compound, measured, theory, remark, result
silica(0001) (quartz structure) with a lead(001) overlayer, "Pb on SiO2: work of adhesion = 0.218 J/m² (1198 K, liquid metal, in Ar, sessile drop)", r2SCAN+rVV10, this method failed a lab check: a work of adhesion's change between two substrates, interfacial work of separation 0.22 J m⁻²; work of adhesion (capped at twice the metal surface energy) 0.22 J m⁻²; angle of contact 122 degrees
Cmcm La3TaO7(100) on P4/nmm NdSF(001), -, r2SCAN+rVV10, -, interfacial work of separation 0.82 J m⁻²; shortest interfacial contact distance 2.12 angstrom; interface dipole (ID) -3.45 eV